First-principles data

r²SCAN predicts that Zr2Sn (space group I4/mmm) has an elastic constant C13 of 74.28 GPa, an elastic constant C33 of 167.8 GPa, an elastic constant C44 of 78.67 GPa and a Voigt-Reuss-Hill Poisson ratio ν_VRH of 0.290.